We ran r²SCAN+SOC on the (100) surface of tin telluride SnTe₃ (P4/nmm) (4.4 Å film) (remark: doubtful) and found that its work function Φ is 4.04 eV.